trigonal Zr2SnS2Se4 (space group P3m1, No. 156)
functional: r²SCAN+D3(BJ)
hole mass (harmonic mean over directions): 0.302 m_e

orthorhombic ordered BeS0.5Te0.5 (space group Pmc21, No. 26)
functional: r2SCAN meta-GGA
remark: doubtful
mean electron effective mass: 0.38 electron masses

monoclinic YMnIn (space group C2/m, No. 12)
functional: r2SCAN meta-GGA
volume: 21.2 Å³ per atom

monoclinic MoCuCo (space group P21/m, No. 11)
functional: MACE-MPA-0 (machine-learned potential)
volume: 12.5 Å³ per atom